crystal  symmetry  case  expt.  method  remark  result
intermetallic BaSrPdAg  No. 216  Cd atom occupying an Ag lattice site (CdAg), 1 in every 8 substituted  -  PBEsol  -  ΔE_sub 0.08 eV
(10-11) intermetallic Rh₄Cu surface  No. 166  t_film = 9.2 Å  -  HSE12s  -  computed bandgap energy 0.00 eV
γ-WO₃  -  Y atom occupying a W lattice site (YW) (site 2 of 2), 1 in every 8 substituted  undoped WO3 (P21/c): band gap 2.6 eV  DSH  doubtful  computed largest eigenvalue gap in the neighborhood of the Fermi level 2.919 eV
intermetallic Hf₃Ga₃Al₄Tl₂  No. 22  -  -  r2SCAN  -  average distance from Tl to its 12 nearest neighbors 2.987 Å
NiPtS2  I4122  -  -  LDA  -  electronic density of states near the Fermi level (within about 0.4 eV) 0.483 states/eV per atom
Sr₃V₂AsO₇  No. 8  far configuration  -  PBEsol  doubtful: the reference from which the result counts may be unsound  pair binding energy (negative = bound) -0.292 eV
intermetallic Ca₂Rh₃Ni  No. 166  -  -  HSEsol  -  electronic density of states near the Fermi level (within about 0.4 eV) 0.548 states/eV per atom
RbKMnF6  F-43m  (110) surface, 11.8 Å film  -  HSE06  -  magnetic moment 0.33 μB per atom